Computed values

Within DFT-r2SCAN, HIO3 in P212121 is found to have an energy of formation of -0.47 eV per atom. In the lab, it shows a formation enthalpy of -230.1 kJ/mol, or -0.477 eV/atom (single crystal, 298 K).
Within DFT-HSE06, Cd4ZnO5 in Cmc21 is found to have an energy of formation of -1.12 eV per atom.
GaY$_{4}$S$_{2}$ in Cmcm, #63 was studied in DFT-r2SCAN, where its energy of formation equals -1.55 eV per atom.
Within DFT-r2SCAN, V$_{3}$LiO$_{6}$ in R3, #146 is found to have an energy of formation of -2.61 eV per atom.
In$_{7}$Pt$_{2}$Nd in I4/mmm, #139 was studied in r2SCAN+rVV10, where its energy of formation equals -0.61 eV per atom.
HfZrNi4B4 in P4/mmm (no spin) was studied in DFT-r2SCAN, where its energy of formation equals -0.67 eV per atom.
Within DFT-r2SCAN, AlTiAu$_{2}$ in Fm-3m, #225 is found to have an energy of formation of -0.46 eV per atom.
Within DFT-r2SCAN, Al$_{2}$Ta$_{3}$Si$_{4}$ in C2, #5 is found to have an energy of formation of -0.41 eV per atom.
Within DFT-r2SCAN, Ti$_{3}$FeLi$_{2}$O$_{8}$ in R3m, #160 is found to have an energy of formation of -2.82 eV per atom.
inverse Heusler CoFe$_{2}$Si was studied in DFT-r2SCAN, where its energy of formation equals -0.32 eV per atom.
Within DFT-r2SCAN, Sn$_{4}$S$_{5}$ in C2/m, #12 is found to have an energy of formation of -0.46 eV per atom.
orthorhombic I in Cmce, #64 was studied in r2SCAN+rVV10, where its energy of formation equals 0.00 eV per atom.
V$_{2}$HfO$_{6}$ in P4$_{2}$/mnm, #136 was studied in r2SCAN+U, where its energy of formation equals -2.89 eV per atom.
As$_{2}$Te$_{2}$Se in R-3m, #166 was studied in DFT-r2SCAN, where its energy of formation equals -0.03 eV per atom.
Mg3MnNi2 in Fd-3m was studied in DFT-r2SCAN, where its energy of formation equals -0.17 eV per atom.
Within LAK, ordered Sr$_{1.25}$Ca$_{0.75}$Si in Pm, #6 is found to have an energy of formation of -0.44 eV per atom.
CoMn$_{2}$ in I4/mmm, #139 was studied in DFT-r2SCAN, where its energy of formation equals -0.23 eV per atom.
TiHfSb in Pnma, #62 was studied in DFT-r2SCAN, where its energy of formation equals -0.59 eV per atom.
beta-Ge$_{3}$N$_{4}$ was studied in DFT-r2SCAN, where its energy of formation equals -0.16 eV per atom. Experimentally, Ge3N4 (phase not stated) has a formation enthalpy of -15.1 kcal/mol (298 K).
Within DFT-r2SCAN, Ni$_{2}$LuGe$_{3}$ in I4/mmm, #139 is found to have an energy of formation of -0.54 eV per atom.
Within DFT-r2SCAN, AlCo$_{2}$Er$_{2}$ in Immm, #71 is found to have an energy of formation of -0.34 eV per atom.
Within DFT-r2SCAN, Ni$_{8}$TmLi$_{3}$ in R3m, #160 is found to have an energy of formation of -0.15 eV per atom.
Within DFT-r2SCAN, Ga$_{4}$AuPd$_{3}$Eu$_{2}$ in P4mm, #99 is found to have an energy of formation of -0.76 eV per atom.
Li6ZnCl8 in Fm-3m was studied in DFT-r2SCAN, where its energy of formation equals -1.93 eV per atom.